When AgCuAsO4 [I-4] is calculated with r²SCAN, the maximum site-projected spin moment is 0.660 μ_B.